Q: What does HISS give for a two-dimensional structure of monoclinic GaYI4 in C2/m (3-layer stack) (remark: doubtful: the result may have an error that comes from the set-up or the analysis)?
A: The average electron effective mass is 0.62 m_0.

Task: estimate the PBEsol result for tetragonal Ru2Ge3.
Answer: average electron effective mass 1.91 m_0

Q: What does r2SCAN give for tetragonal Ba6SiGeO2 in I-42m (remark: doubtful: the gap is so narrow that the bands may be inverted)?
A: The average electron effective mass is 0.14 m_0.

Q: What does HSE06 give for monoclinic Rb2CsI3Br6 in C2/m?
A: The average electron effective mass is 0.78 m_0.